(010) Al2RhLi surface in Cmcm
functional: r²SCAN
vacuum work function: 3.6 eV

(10-13) BeSrSi surface in P6_3/mmc
functional: r²SCAN
vacuum work function: 2.7 eV